DFT results

The (102) surface of Cu2InBSe4 (I-4) (ending in half a plane of Se over Se and Cu2InBSe2, from the bulk band edges) was studied in r2SCAN meta-GGA, where its electron affinity (EA) equals 4.23 eV.